First-principles data

compound & symmetry & case & theory & result \\
\hline
Ta3Cr5 & P4/mmm & on the lattice of V3Cr5 & DFT (PBEsol) & density of states within about 0.2 eV of the Fermi level 0.536 states/eV per atom \\
ZrSi$_{2}$ (zirconium disilicide) & Cmcm & -1% equibiaxial strain in (010) & DFT (PBEsol) & density of states within about 0.2 eV of the Fermi level 0.236 states/eV per atom; energy relative to the unstrained cell 3.355 meV/atom; mean in-plane stress, positive in tension -3.228 GPa \\
hcp Ru & P63/mmc & +0.8% biaxial strain in the (0001) plane & DFT (PBEsol) & density of states within about 0.2 eV of the Fermi level 0.780 states/eV per atom; mean Fermi velocity 6.935 10⁵ m/s; energy relative to the unstrained cell 3.703 meV/atom; mean in-plane stress, positive in tension 5.341 GPa \\
Nb2Ni7 & C2/m & - & DFT (r2SCAN) & density of states within about 0.2 eV of the Fermi level 0.722 states/eV per atom \\
Ni3In2 & P-3m1 & - & DFT (r2SCAN) & density of states within about 0.2 eV of the Fermi level 0.787 states/eV per atom; shear modulus (Hill average) 23.35 GPa; Young's modulus (Hill average) 66.02 GPa; elastic constant C11 172.9 GPa; elastic constant C12 128.4 GPa; elastic constant C13 88.36 GPa \\
MoSnO2 & P3m1 & - & MS-B86bl & density of states within about 0.2 eV of the Fermi level 0.431 states/eV per atom; mean Fermi velocity 5.874 10⁵ m/s \\
CuAg4Zn4 & I4/mmm & - & hybrid DFT (HSE06) & density of states within about 0.2 eV of the Fermi level 0.224 states/eV per atom \\
TaPtS$_{4}$ & P2/m & 1 GPa & v2-sregTM & density of states within about 0.2 eV of the Fermi level 0.546 states/eV per atom \\
Sn$_{3}$Zn$_{2}$Te$_{5}$ & R-3m & 6 GPa & MS-PBEl & density of states within about 0.2 eV of the Fermi level 0.218 states/eV per atom \\
Al$_{3}$As$_{2}$Sb & P-3m1 & - & LDA (VWN) & density of states within about 0.2 eV of the Fermi level 0.332 states/eV per atom \\
ordered Ta$_{0.5}$Nb$_{0.5}$W$_{3}$ & P4/mmm & - & DFT (PBEsol) & density of states within about 0.2 eV of the Fermi level 0.384 states/eV per atom; shear modulus (Hill average) 127.2 GPa; Young's modulus (Hill average) 333.1 GPa; elastic constant C11 458.7 GPa; elastic constant C12 222.0 GPa; elastic constant C13 189.6 GPa \\
MoZrW$_{2}$C$_{4}$ & P2/m & - & optB88-vdW & density of states within about 0.2 eV of the Fermi level 0.470 states/eV per atom \\